Calculated properties

monoclinic hafnium oxide, Ca-Cu pair (Ca(Hf)–Cu(i)), spin-1/2 center with charge 0 and roughly C1 symmetry by r2SCAN on HSE06 geometries => total spin population on the Ca atoms 0.00 electrons, total spin population on the Cu atoms 0.58 electrons, total spin population on the Hf atoms 0.00 electrons, total spin population on the O atoms 0.42 electrons
adsorbate-free Ru(0001), O atom (bonded to C and Hf) of intact adsorbed Hf(OtBu)4, surface coverage 0.63 nm⁻² by r2SCAN+rVV10 => length of the O–C bond 1.42 Å, length of the O–Hf bond 1.94 Å, vertical position with respect to the top non-H surface atom prior to adsorption 3.7 Å
HZO [Pc], Ti-H pair (Ti(Hf)–H(i)), polar orthorhombic phase, Hf and Zr in alternate (001) planes, charge -2, spin 1/2, about C1 symmetry, nucleus: Ti with 7 O at 2.05 to 2.51 Å, part of the defect and with the most spin by PBEsol on HSE06 geometries (remark: not checked against measurements) => nuclear quadrupole coupling constant C_Q of ⁴⁷Ti 41.3 MHz
the reaction Ti(CH3)Cl3* → TiCl3* + CH3* on Al-terminated Al3Ti(110) precovered with 17.1 H per nm², 1.4 nm² cell by harmonic transition-state theory on rev-vdW-DF2 (remark: this method missed its lab check on clean surfaces' barriers; the saddle has no imaginary mode on a rigid slab; the layer rearranges into a higher form than its reference, and a lower one may exist; the search may have missed a lower arrangement of the layer; any barrier to entering the layer is left out; may be too fast, as any rise to the separated fragments isn't counted) => log10(reaction probability per collision from the gas) at 300 °C, site blocking by the layer ignored 0.0
In-Ga-Zn oxide (amorphous, 3:1:1 metal atomic ratio), O atom (neighbours In at 2.12 Å (which has 4 O), In at 2.13 Å (4 O), In at 2.28 Å (6 O), In at 2.40 Å (6 O); 2.31 Å from the defect) at an O vacancy (charge +2; the missing O was bonded to 2 In and 2 Zn; nearest metals Zn at 2.1 Å, In at 2.2 Å, In at 2.4 Å, Zn at 3.1 Å and In at 3.8 Å), convolved with a 1 eV broadening function, energies calibrated on the observed peak of ZnO by LAK with a full core hole on r2SCAN geometries (remark: such values missed their lab check; a learned potential made the glass) => O K-edge XANES onset energy at σ = 0.25 Mb 530.95 eV, O K-edge XAS centroid (528–548 eV) 537.79 eV, oxygen K-edge absorption peak energy (1st of 2 peaks) 533.1 eV, O K-edge absorption peak energy (2nd of 2 peaks) 536.8 eV
polar orthorhombic (Pca21) Hf0.5Zr0.5O2 with Sc on 6.25% of the cation sites and H on 3.12% of the anion sites, stress-free, one quasi-random Hf15Zr15Sc2O62H2 cell, single domain, axis 1 the long one and 3 along the polarization as counted from fluorite by hybrid DFT (HSE06) (remark: not checked against measurements) => elastic constant C11 361 GPa, elastic constant C22 400 GPa, elastic constant C33 400 GPa, elastic constant C23 129 GPa, elastic constant C13 103 GPa, elastic constant C12 136 GPa
amorphous Ga-Zn oxide (Ga:Zn = 2:1), O atom (of a hydroxyl; neighbours Ga at 2.03 Å (which has 5 O), Ga at 2.04 Å (5 O), Zn at 2.11 Å (4 O); H at 0.975 Å; 0.97 Å from the defect) at an O vacancy holding two H (charge +2; as one H on metal and a hydroxyl; the missing O was bonded to 2 Ga and 1 Zn; nearest metals Zn at 1.7 Å, Ga at 1.8 Å, Ga at 3.1 Å, Ga at 3.3 Å and Ga at 3.3 Å) by r2SCAN ΔSCF (remark: a learned potential made the glass; includes a lasting rearrangement of the glass; without the cell's charged background, about 0.2 eV higher per unit of positive charge) => O 1s core-level binding energy shift relative to the O average in the defect-free film 2.17 eV
hexagonal niobium disilicide [P6222], vacancy-mediated Ir diffusion, substitutional on the Si site, paired with V_Si by RPBE on r2SCAN geometries (remark: not checked against measurements; activation energies built on it missed their lab check) => E_m along [001] 1.03 eV, E_m (3D), upper bound 1.25 eV, highest saddle-point energy for solute jumps, relative to the most stable solute–vacancy pair 1.03 eV
bare Rh(100) following chlorine adsorption, 7.0 × 10¹⁴ cm⁻² Cl added, removal of one surface atom as RhCl3(g), 1.15 nm² slab cell by RPBE//r2SCAN+rVV10 (remark: not checked against measurements; an upper bound; r2SCAN+rVV10's magnetism here may be an artefact) => lowest-energy removal cost among the sites examined, any ligands taken off the surface 3.84 eV
AlH2(N(CH3)2) adsorbed on Al/Cu-terminated θ-CuAl2(101) by detailed balance with unit sticking on r2SCAN+rVV10//rev-vdW-DF2 (remark: the same calculation in rev-vdW-DF2 missed its lab check on binding energies) => common logarithm of the desorption rate coefficient k_des in s⁻¹ at 200 °C -6.8, common logarithm of the desorption rate coefficient k_des in s⁻¹ at 300 °C -2.5, common logarithm of the desorption rate coefficient k_des in s⁻¹ at 400 °C 0.4
amorphous In-Ga oxide (In:Ga = 1:1), Ga atom (with a share of the trapped electrons; neighbours O at 1.88, 1.88 and 1.94 Å; nearest metal In at 2.67 Å; 1.5 Å from the defect) at an O vacancy (charge 0; the missing O was bonded to 1 In and 2 Ga; nearest metals Ga at 1.5 Å, In at 1.6 Å, Ga at 2.6 Å, Ga at 3.3 Å and In at 3.4 Å) by r2SCAN ΔSCF (remark: not checked against measurements; a learned potential made the glass) => Ga 2p core-level binding energy shift relative to the Ga average in the defect-free film -0.18 eV
reactant complex of the gas-phase abstraction Cu(dmap)2 + OH → Cu(CH3N(CH3)CHCH(CH3)O)(dmap) + H2O, singlet; dmap: 1-dimethylamino-2-propoxide by ωB97M-V//ωB97X-D3(BJ) (remark: not checked against measurements) => enthalpy at 298 K with respect to the infinitely separated reactants -65.8 kJ/mol
H diffusion along the Ir(111)/N-terminated TiN(111) coincidence interface, 16:13 coincidence cell, rotation angle 13.9°, TiN strained by 0.8% and 0.8% by DFT (r2SCAN) (remark: this method missed its lab check; an idealized interface) => relative energy of substitutional H, referenced to the most stable H state there 0.39 eV, interstitial hydrogen energy relative to the most stable hydrogen state there 0.00 eV
Zr-for-W substitution in amorphous Ta40W35Si25, average over sites by RPBE on r2SCAN geometries (remark: not checked against measurements; a learned potential made the glass; only 1 site gave a value; sites were chosen for an easy hop of the host's atom) => E_b(solute–V_W), neighbouring pair, positive for attraction -0.23 eV, migration barrier into a neighboring W vacancy 1.65 eV, excess activation energy of vacancy-mediated hopping over W's own (hop barrier difference less vacancy binding) -0.71 eV
amorphous In-Ga-O with In:Ga = 1:2, O atom (of a hydroxyl; neighbours Ga at 1.97 Å (which has 4 O), In at 2.21 Å (6 O), In at 2.42 Å (6 O); H at 0.995 Å; 1.0 Å from the defect) at interstitial H (charge +1; as a hydroxyl; nearest metals Ga at 2.3 Å, In at 2.6 Å, In at 2.6 Å, Ga at 2.7 Å and Ga at 2.7 Å), convolved with a 1 eV broadening function, energies calibrated on the observed peak of ZnO by r2SCAN with half a core hole (remark: such values missed their lab check; a learned potential made the glass) => O K-edge XANES onset energy at σ = 0.25 Mb 533.77 eV, O K-edge XAS centroid (528–548 eV) 540.19 eV, oxygen K-edge absorption peak energy (1st of 2 peaks) 535.9 eV, O K-edge absorption peak energy (2nd of 2 peaks) 540.5 eV
antipolar orthorhombic (Pbca) Hf0.5Zr0.5O2 with Ba on 6.25% of the cation sites and compensating vacancies on 3.12% of the O sites, clamped to the polar phase's (001) plane at -2% biaxial strain, in its own lowest orientation, one quasi-random Hf15Zr15Ba2O62 cell by r2SCAN+rVV10 => cell volume per cation 33.91 Å3, in-plane film stress, averaged over the two in-plane directions (tensile > 0) 0.0 GPa
otherwise H-covered 3C-SiC(001)-2×1, reaction C2H2(g) → C2H2* (addition to dangling bonds; one C atom bonds to the bare site) at a bare Si atom, H* on an Si next to the site, 1.52 nm² cell by RPBE//r2SCAN+rVV10 (remark: not checked against measurements) => E_ads of the unreacted molecule (negative = bound) 0.09 eV, energy of the product relative to the separated reactants -0.46 eV
germanium, Bi-P pair (Bi(Ge)–P(Ge)), at the measured lattice, charge +1, spin 1/2, about Cs symmetry, nucleus: P with 3 Ge at 2.37 to 2.38 Å and 1 Bi at 2.76 Å, part of the defect and with the most spin by PBEsol on HSE06 geometries (remark: this charge is never the stable one; the isotropic part lacks core polarization; in a test radical the isotropic part was over 25% off the all-electron value) => isotropic component of the phosphorus-31 hyperfine tensor 344 MHz, axial hyperfine parameter b of phosphorus-31 (with A∥ = a + 2b) 46.8 MHz
H2O2 oxidation of the Si–H bond of the Si model cluster SiH(SiH3)(OH)–H in water, 3 additional explicit water molecules, 1 M etchant, stepwise oxidation by PBE0-D3(BJ)/SMD//B3LYP-D4 (remark: this method missed its lab check; the change with temperature is unreliable) => log10 of the Eyring rate constant per bond (s⁻¹) at 80 °C and 1 M etchant -3.8
adlayer of COD on Ir(100), 1.86 nm² cell, cod: 1,5-cyclooctadiene by rev-vdW-DF2 (remark: at best metastable in rev-vdW-DF2; a forced packing, past saturation) => Φ at 4.8 adsorbates per nm² 3.79 eV, mean net charge per adsorbate from Bader analysis, coverage 4.8 per nm² -0.16 e
dissociation of adsorbed Cu(cyclo[CCHCHCHCH]) into Cu* and cyclo[CCHCHCHCH]* on Cu(111) by harmonic transition-state theory on optB88-vdW//rev-vdW-DF2 (remark: the same calculation in rev-vdW-DF2 missed its lab check on barriers) => log10(k_rev/s⁻¹) at 300 °C, per site at unit coverages 12.0
tetragonal P42/nmc ZrO2 with Sc substituting 12.5% of the cation sites and charge-compensating vacancies on 3.12% of the O sites, epitaxially strained to the (111) plane of the polar phase at -2% biaxial strain, in its own lowest-energy orientation, single Zr28Sc4O62 SQS by DFT (r2SCAN) (remark: the same calculation in r2SCAN+rVV10 missed its lab check) => energy relative to the antipolar Pbca film -27.6 meV per formula unit
hexagonal molybdenum phosphide [P-6m2], freestanding 3.02 nm (0001) film, 19 atomic layers, Mo-terminated on both sides, ordered H adlayer of 5.5 atoms/nm² on the top surface, T = 300 K, transport along [11-20] by RPBE on rescaled r2SCAN geometries (remark: not checked against measurements) => Sharvin conductance per unit width 20.8 G₀/nm, ballistic electrical conductance divided by cross-section area 0.529 ×10¹⁵ S/m², ballistic G/A as a fraction of the bulk value 0.876, conductivity normalised by its bulk value at the same constant τ 0.578, ballistic conductance relative to the clean film along the same crystal direction 0.890
reaction Pt(CH3)2(cod)* + H* → Pt(CH3)(cod)* + CH4* on Pt(111), cod: 1,5-cyclooctadiene by RPBE//rev-vdW-DF2 (remark: this method puts whole depositions too far uphill) => ΔE_r (each adsorbed species calculated separately) -1.01 eV
α-AlF3(01-12) with a single AlF3 ad-unit, ligand transfer F* + AlCl3 → Cl* + AlFCl2, which hands Cl to the added Al atom (originally bonded to 5 F), 1.92 nm² slab cell by r2SCAN+rVV10 (remark: this method missed its lab check on barriers; a higher saddle may lie on the way; a lower path may exist; the barrier may be largely the molecule's release from another site) => ΔE‡ relative to the adsorbed state 1.98 eV, energy of the TS referenced to the separated reactants -0.56 eV, activation energy of the reverse reaction, measured from the adsorbed products 0.97 eV
a regular As-As bond near the interface of Al2O3 on As-terminated GaAs(001), 1.5 Å into the GaAs from interface 2, the lower As-terminated (001) face of GaAs against Al2O3, total charge +1, reaction: among the atoms of As-H-As, a step that breaks As-H, As-As and O-Al and forms As-As, As-Al and O-H by HISS + transition-state theory with a kT/h prefactor (remark: one path at one site in one model; a more direct path may be much lower; an end point may not be fully relaxed; more than one step, with one saddle converged; the products have a lower arrangement; not checked against measurements) => decadic logarithm of the ZPVE-corrected rate constant of the reverse reaction in s⁻¹ at 125 °C 7.2, decadic logarithm of the ZPVE-corrected rate constant of the reverse reaction in s⁻¹ at 400 °C 9.8
hydroxylated (0001) surface of α-Al2O3 at a bridging OH coverage of 15.3 nm⁻², band of the rock of CH3 bonded to Si (the 2nd highest in wavenumber of 3 such; 2 modes per cell) at the reacting site before the step O-SiMe3* + TiCl4 → O-TiCl3* + SiMe3Cl (earlier: SiMe3(NMe2) binds at O-H and loses NMe2 as HNMe2), 1.4 nm² per periodic cell by r2SCAN+rVV10 (remark: not checked against measurements) => surface-normal component of the infrared intensity per cell 3.2 km/mol
interstitial H near the interface of ZrO2/SiO2 on Si(001), interface 3 (2nd SiO2/ZrO2) + 1.0 Å into a-ZrO2, 1 O bonds at charge +1, 2 Zr bonds at charge -1 by HISS (remark: one site in one model; one charge is only metastable; the H stays a proton, with its electrons on the stack's own atoms; not converged with the cell's size; its depth differs with its charge; the same calculation in HSE06 missed its lab check) => thermodynamic transition level ε(0/-1) relative to the Si valence band maximum -0.69 eV
the reaction Al(EtCp)(CH3)* → Al(CH3)* + (EtCp)* on Al-terminated Ni2Al3(10-11) by harmonic transition-state theory on optB88-vdW//rev-vdW-DF2 (remark: the same calculation in rev-vdW-DF2 missed its lab check on barriers) => log10(k_rev/s⁻¹) at 300 °C, per site at unit coverages 3.5
B at the symmetric Σ9 (221)[1-10] tilt GB in W (bcc), number of solute atoms per unit GB area = 1.11 nm⁻² by RPBE (remark: the same calculation in r2SCAN missed its lab check) => solute segregation energy from its most stable site in bulk W to the most favourable segregation site (negative for exothermic segregation) -3.22 eV
TiN [Fm-3m], free-standing 1.06 nm thick (100) film, 5 atomic layers, with 5.6 Cl atoms/nm² adsorbed in an ordered layer on the top face by DFT (r2SCAN) (remark: this method missed its lab check on elements' work functions) => WF (avg. of top and bottom faces) 4.23 eV
Y2O3(111) (bixbyite, hydroxylated, bridging OH: 3.1 nm⁻²), surface Y atom (bonded to 6 O, and to Cl of the adsorbate; 1.4 Å below the adsorbate-free surface's top heavy atom) beside the adsorbed product of the step O-H* + TiCl4 → O-TiCl3* + HCl, surface coverage 0.52 nm⁻² by PBEsol ΔSCF on r2SCAN+rVV10 geometries (remark: its lab check passed, but had no case like this; its calibration, in a metal, may not carry over; the product may have lower forms; less sure for a transition metal in a compound) => Y 3d5/2 BE (vs. E_vac of the adsorbate-free surface, one-point calibration to experiment) 160.44 eV